Computed values

We ran r²SCAN+rVV10 on polar orthorhombic HfO$_2$ (space group Pca2₁) (clamped to the polar phase's (111) plane at +1% biaxial strain, in its own lowest orientation) (remark: not checked against measurements) and found that its energy difference from the polar Pca2_1 film, E − E$_{film}$(Pca2_1) is 0.0 meV per formula unit.
We ran LDA on polar o-Hf$_{0.5}$Zr$_{0.5}$O$_2$ with 6.25% of the cations replaced by Gd and 1.56% of the O sites left vacant as compensation (clamped to the polar phase's (111) plane at +2% biaxial strain, in its own lowest orientation, one quasi-random Hf15Zr15Gd2O63 cell) (remark: not checked against measurements) and found that its energy difference from the polar Pca2_1 film, E − E$_{film}$(Pca2_1) is 0.0 meV per formula unit.